{"formula": "AlGa₄AsSb₄", "sg": "Cm", "case": "(010) surface plane, 6.4 Å thick layer", "xc": "HISS", "theoretical smallest direct gap [eV]": 1.174}
{"formula": "Ir₃Rh₂CoSr₃Ge₆", "sg": "F222", "xc": "PBEsol", "density of states within about 0.4 eV of the Fermi level [states/eV per atom]": 0.371, "energy of mixing from SrRhIrGe2 and SrCoIrGe2 in the I-4m2 structure [meV/atom]": -1.123}
{"formula": "CdNa₂STe", "sg": "P3m1", "case": "(11-20) surface plane, 6.8 Å thick layer", "xc": "r²SCAN+SOC", "theoretical band gap [eV]": 2.01}
{"formula": "AlGdO₃ perovskite", "sg": "Pnma", "xc": "PBEsol", "largest spin moment on one atom [μB]": 6.864, "measured": "ordered moment = 6.1 μB (for Gd, below 0.83 of the Néel temperature, neutron diffraction)"}
{"formula": "PtSnS₃Se", "sg": "C2/m", "case": "neutral Pt on the Sn site (next to 4 S and 2 Se), 48-atom host supercell", "xc": "r²SCAN+SOC", "theoretical widest gap near the Fermi level [eV]": 1.032, "theoretical gap between filled and empty levels [eV]": 1.032}
{"formula": "Sn₆AsTe₃S₂", "sg": "C2/m", "xc": "PBEsol", "formation energy [eV per atom]": -0.29}
{"formula": "CrMgRbBr₆", "sg": "P312", "case": "(11-20) surface plane, 13.3 Å thick layer", "xc": "optPBE-vdW", "electron affinity [eV]": 5.46}
{"formula": "BiInS", "sg": "C2/m", "case": "free-standing 2D crystal, 5 layers thick", "xc": "r²SCAN+D3(BJ)", "cleavage energy [J/m²]": 0.38}
{"formula": "Co₆LiGe₆", "sg": "P-31m", "case": "Ga-on-Ge substitution (site 3 of 3), substitution level 1/18", "xc": "HSE03", "density of states within about 0.4 eV of the Fermi level [states/eV per atom]": 0.319}
{"formula": "Hf2Ti4In3", "sg": "C2/m", "case": "neutral O interstitial, 27-atom cell", "xc": "r²SCAN", "largest shift of a host atom [Å]": 0.143}
{"formula": "Ga₂Nb₃C", "sg": "P4₁32", "case": "(001) surface plane, 5.3 Å thick layer", "xc": "PBEsol", "surface energy [J/m²]": 2.65}
{"formula": "RhNb₃", "sg": "Pm-3n", "case": "Pd-on-Nb substitution, substitution level 1/24", "xc": "optB86b-vdW", "density of states within about 0.4 eV of the Fermi level [states/eV per atom]": 0.942}
{"formula": "MoNb₅N₆", "sg": "P-31m", "xc": "HSE12", "remark": "doubtful: it includes the strain energy of another functional's geometry", "energy of mixing from MoN and NbN in the P63/mmc structure [meV/atom]": -11.47}
{"formula": "FeCd₄OSe₄", "sg": "I-4", "case": "(100) surface plane, 9.1 Å thick layer", "xc": "HSE06", "largest spin moment on one atom [μB]": 3.499}
{"formula": "Ga4TeSeS2", "sg": "Pm", "case": "sheet, 3 layers", "xc": "r²SCAN+D3(BJ)-ATM", "remark": "doubtful", "electron affinity [eV]": 3.65}
{"formula": "NiCo₃Mn₄", "sg": "P4/mmm", "case": "(110) surface plane, 6.0 Å thick layer", "xc": "r²SCAN", "net magnetic moment [μB per atom]": 2.62}